Calculated properties

TlGaF6 (R-3)
functional: r2SCAN
length of lattice vector a: 5.088 Å
c-axis lattice parameter: 14.20 Å
density ρ: 6.073 g/cm³

L12 AgCu3 (Pm-3m, no. 221)
functional: SevenNet-0 (machine-learned potential)
Hill shear modulus: 36.71 GPa
isotropic Young's modulus in the Voigt–Reuss–Hill (VRH) scheme: 99.74 GPa
C11: 145.4 GPa
C12: 103.5 GPa
C44: 53.46 GPa
Poisson's ratio (Voigt–Reuss–Hill average): 0.358

Nb3S2 (I4/mmm)
functional: HSE06
DOS within ~0.2 eV of EF: 0.377 states/eV per atom

Ta2W3N5 (Amm2), +1% biaxial strain in the (001) plane
functional: PET-OMat-S (machine-learned potential)
volume per atom: 10.8 Å³ per atom

TaHfTeSSe2 (C2/m, no. 12), -0.8% (010) biaxial strain
functional: rev-vdW-DF2
DOS within ~0.4 eV of EF: 0.407 states/eV per atom
E(ε) − E(0): 0.889 meV/atom
mean in-plane stress σ∥ (positive = tensile): -0.687 GPa

SnNi6Ca2C (R-3m, no. 166), -2.4% (0001) biaxial strain
functional: PBEsol
remark: doubtful: the average over energy may be far from the value at the Fermi level itself, and can even change the other way
DOS within ~0.2 eV of EF: 0.485 states/eV per atom

Zn2HgTe3 (P1), -1.2% uniaxial strain along [001]
functional: r2SCAN
E(ε) − E(0): 0.764 meV/atom
σ_uniaxial (tensile > 0): -0.731 GPa

ordered WS1.5Te0.5, free-standing 2D crystal
functional: r2SCAN
remark: doubtful
electron affinity (EA): 4.33 eV

Sn4CuAuPd2 (P-3m1, no. 164)
functional: PBEsol
volume per atom: 19.9 Å³ per atom

TiSeSN3Cl2 (P-1, no. 2)
functional: rev-vdW-DF2
volume per atom: 19.4 Å³ per atom

beta-tridymite silicon dioxide, applied [1-100]–[0001] shear of +1.2%
functional: PBEsol
E(ε) − E(0): 0.346 meV/atom
shear stress component: 0.527 GPa

Y4S3O4 (Amm2, no. 38)
functional: SevenNet-l3i5 (machine-learned potential)
Hill shear modulus: 39.05 GPa
isotropic Young's modulus in the Voigt–Reuss–Hill (VRH) scheme: 102.2 GPa
Poisson's ratio (Voigt–Reuss–Hill average): 0.308
longitudinal sound velocity vl (polycrystalline): 5.590 km s⁻¹
vt (polycrystal): 2.942 km s⁻¹
ΘD (elastic): 379.0 K

SnGa2Cu2 (P-3m1, no. 164)
functional: r2SCAN
bulk modulus B: 80 GPa

Ta3VIr2 (Fmm2)
functional: PBEsol
volume per atom: 16.5 Å³ per atom

NbZn2Al (P4/mmm)
functional: PBEsol
computed band gap Eg: 0.00 eV

Ru2NpSi2 (I4/mmm, no. 139)
functional: PBEsol
bulk modulus B: 174 GPa

Zn2CaO3 (Immm, no. 71)
functional: HSEsol
computed band gap Eg: 2.98 eV

LuRu2GaC (Cmcm)
functional: PBEsol
DOS within ~0.2 eV of EF: 0.467 states/eV per atom

Fe4BaO7 (P63/m, no. 176)
functional: HSE06
remark: not the ground state
computed band gap Eg: 2.47 eV

RuAsSe (P21)
functional: LDA
computed band gap Eg: 0.78 eV

Ca2ScNbO6 (Fm-3m)
functional: DD-RSH-CAM
computed Eg^dir: 5.416 eV

Mn3MgSe2Te2 (P3m1, no. 156)
functional: PET-OMat-S (machine-learned potential)
C44: 11.04 GPa
Poisson's ratio (Voigt–Reuss–Hill average): 0.366
longitudinal sound velocity vl (polycrystalline): 3.723 km s⁻¹
vt (polycrystal): 1.712 km s⁻¹
ΘD (elastic): 185.7 K

PbMn4Sc4Si3 (I4mm, no. 107), ferromagnetic (101) planes stacked antiferromagnetically
functional: optB88-vdW
net magnetization: 0.00 Bohr magnetons per atom

HgMoO4 (I41/a)
functional: HSE06
computed Eg^dir: 3.038 eV